crystal & system & theory & remark & result \\
\hline
β-Si3N4(0001) with 6.0 NH2 and 6.0 NH per nm² & etch step (*N)2(*NH)SiH + HF(g) + H2O(g) → (*N)2SiHF···*NH2 + H2O(g) (HF adding across the Si-N back bond (to *NH), with H2O as the proton's relay), 1.50 nm² cell & RPBE//r²SCAN+rVV10 & not checked against measurements & E(slab with both reactants co-adsorbed) − E(slab) − ΣE(isolated molecules) -0.46 eV; E$_{rxn}$ (non-interacting products minus non-interacting reactants) 0.37 eV; reaction energy from separated reactants to adsorbed products 0.18 eV; desorption energy of the gas-phase product 0.19 eV \\
α-cristobalite SiO2(101) with 4.9 single silanols per nm² & reaction O-SiH3* + H2O + H2O → O-SiH2(OH)* + H2 + H2O (co-reactant's ligand exchange; following O-H* + SiH3(NiPr2) → O-SiH3* + HNiPr2; the grafted Si is bonded to one O of the surface), 1.63 nm² cell & r²SCAN+rVV10 & not checked against measurements & coadsorption energy E$_{co}$-ads of both molecules before they react, negative if bound -1.44 eV; reaction energy with both reactants and products at infinite separation -1.08 eV; E$_{rxn}$ at the most stable site found (separated products vs. separated reactants) -1.42 eV; reaction energy from separated reactants to adsorbed products, before desorption -1.81 eV; combined desorption energy of both gas-phase products 0.74 eV \\